Computed values

| Formula | Space group | System | Theory | Remark | Result |
|---|---|---|---|---|---|
| LiCuZnHfS4 | P222 | uniaxial strain ∥ [010]: +2%, transverse dimensions constant | AM05 | - | theoretical minimum direct energy gap 1.478 eV |
| Co2TaAl | P4/mmm | - | r2SCAN meta-GGA | - | volumetric mass density 10.76 g/cm3; mean nearest-neighbor separation 2.503 angstrom; unit cell dimension a 2.783 angstrom; cell length c 6.491 angstrom; mean bond length between the Co site and its 14 nearest neighbours 2.718 angstrom |
| PtTa2S2Se4 | P3m1 | - | TM | - | D(E) averaged from about 0.2 eV below to about 0.2 eV above EF 0.710 states/eV per atom |
| HgPb2SnS4 | Cmmm | - | SCAN | doubtful: it includes the strain energy of another functional's geometry | formation energy -0.36 eV per atom |
| KMgCuTe2 | P2/c | - | PBEsol+D3(BJ) | - | conduction-band effective mass 0.53 m0 |
| Nb4Ag3 | P6/mmm | keeping the Nb4Cu3 lattice | r2SCAN meta-GGA | - | bulk modulus K 315 GPa |
| YTiAu6 | Pmm2 | - | GGA-PBEsol | - | D(E) averaged from about 0.2 eV below to about 0.2 eV above EF 0.511 states/eV per atom; Hill shear modulus 44.89 GPa; Hill Young's modulus EH 122.1 GPa; Hill-averaged Poisson ratio 0.360; longitudinal sound velocity vl (polycrystalline) 3.658 km/s; speed of sound (shear waves, polycrystal) 1.708 km/s |
| Mg2PtO4 | Cmmm | - | GGA-PBEsol | - | bulk modulus K 116 GPa |
| Pd5GeP | P4/mmm | - | vdW-DF3-opt2 | - | atomic volume 15.0 Å^3/atom |
| Fe3Ni | Immm | - | EAM (force field) | - | atomic volume 11.2 Å^3/atom |
| Co3Pd2Si5 | P4/mmm | keeping the Co3Ni2Si5 lattice | r²SCAN+rVV10 | - | D(E) averaged from about 0.2 eV below to about 0.2 eV above EF 0.570 states/eV per atom |
| Co7Al2 | P-3m1 | - | GGA-PBEsol | - | volumetric mass density 7.879 g/cm3; mean nearest-neighbor separation 2.407 angstrom; unit cell dimension a 3.948 angstrom; cell length c 7.285 angstrom; average first-shell bond length around the Co site 2.490 angstrom |